crystal & space group & case & theory & remark & result \\
\hline
single Cu atom adsorbed on Zr(0001) & - & - & r2SCAN+rVV10 & this method missed its lab check on barriers; the slab's magnetism may be an artefact & hopping diffusion barrier in the easiest direction 0.058 eV \\
quartz (SiO$_2$) & P3$_2$21, no. 154 & fluorine at the oxygen position, ground-state structure at each charge state q & HSE06 & not checked against measurements & change in formation energy at a hydrostatic volume change of -1.5% (charge -1, Fermi level at the valence band top) -3 meV; change in formation energy at a hydrostatic volume change of +1.5% (charge -1, Fermi level at the valence band top) 5 meV; change in formation energy at -2% biaxial strain in the (001) plane (charge -1, Fermi level at the valence band top) 20 meV; change in formation energy at +2% biaxial strain in the (001) plane (charge -1, Fermi level at the valence band top) -2 meV; change in formation energy at -1% strain under uniaxial stress along [100] in the most favourable orientation (charge -1, Fermi level at the valence band top) -6 meV; change in formation energy at +1% strain under uniaxial stress along [100] in the most favourable orientation (charge -1, Fermi level at the valence band top) -26 meV \\